SevenNet-0 (machine-learned potential) predicts that rhombohedral Co₂TiCu₂ in #166 has a stiffness matrix element C44 of 31.35 GPa, a Poisson's ratio from the Hill-averaged bulk and shear moduli of 0.421, a polycrystalline longitudinal sound velocity of 3.990 km s⁻¹, a transverse sound velocity vt of the polycrystalline aggregate of 1.476 km s⁻¹ and an elastic Debye temperature θD of 215.3 K. r²SCAN+rVV10 predicts that MgPtSn in F-43m has a DOS near EF (about ±0.2 eV) of 0.408 states/eV per atom and a Fermi velocity averaged over the Fermi surface of 10.11 10⁵ m/s. EAM (force field) gives tetragonal ordered Zr₀.₅Ti₃.₅AuAg in #107 (+0.75% equibiaxial strain in (001)) (remark: doubtful: it relaxed to a cell whose proportions differ from the given one's by over 8%) an energy relative to the unstrained structure of 0.410 meV per atom and a mean in-plane stress (negative in compression) of 0.456 GPa. PET-MAD-S 1.6 (machine-learned potential) gives ScInPo2 in P-3m1 a softest optical mode frequency at q = 0 (negative if unstable) of 34.72 1/cm. r2SCAN predicts that orthorhombic AgPSe in #62 (+0.8% equibiaxial strain in (001)) has a first-shell P bond distance (max.) of 2.401 Å and an ε⊥ (normal to the (001) plane) of -0.866 %. revM06 gives monoclinic Mg₂NbN₃ in #15 a calculated VBM–CBM gap of 4.1 eV. AM05 gives CoNiPt2 in P-6m2 a magnetic moment per atom of 0.8 Bohr magnetons per atom. r²SCAN+D3(BJ) predicts that trigonal TiMoS₂Se₂ in #156 (ε_[112̄0] = +3%, uniaxial) has a DOS near EF (about ±0.2 eV) of 0.254 states/eV per atom, an energy relative to the unstrained structure of 8.077 meV per atom and a uniaxial stress (tension positive) of 4.216 GPa. HSE06 predicts that cubic NbAg₇ in #225 has a calculated VBM–CBM gap of 0.0 eV. HSE06 predicts that rhombohedral Zr₂WTi₂C₅ in #160 (12% unlike-species pairs, R3m ordering) has a DOS near EF (about ±0.4 eV) of 0.158 states/eV per atom. rMS-RPBEl gives trigonal RbAgSiH₆ in #149 a hole effective mass mh* harmonically averaged over directions of 0.862 m_0. r2SCAN predicts that rhombohedral Bi₂RuTiO₆ in #166 has a lattice parameter a of 5.484 Å, a cell parameter along the c axis of 14.78 Å, a calculated density of 8.579 g/cm^3, an average nearest-neighbour interatomic distance of 2.049 Å, a minimum distance from Ru to its nearest neighbors of 2.069 Å and a first-shell Ru bond distance (max.) of 2.069 Å. Stillinger-Weber (force field) predicts that orthorhombic ordered Cd₀.₂Hg₀.₈Se₀.₂Te₀.₈ in #44 (-3% equibiaxial strain in (001)) has an energy relative to the unstrained structure of 10.08 meV per atom and a mean in-plane stress (negative in compression) of -1.645 GPa. B3PW91 predicts that monoclinic NaFeCr₂O₈ in #12 has a magnetic moment per atom of 0.4 Bohr magnetons per atom. TM gives orthorhombic Bi₃NbO₇ in #20 ((010) plane strained biaxially by +2.4%, remaining dimensions unchanged) a hole effective mass mh* harmonically averaged over directions of 1.252 m_0. optPBE-vdW gives rhombohedral ordered Sn₀.₂₅Ge₀.₇₅ in #160 (external pressure of 1.5 GPa) a DOS near EF (about ±0.2 eV) of 0.053 states/eV per atom.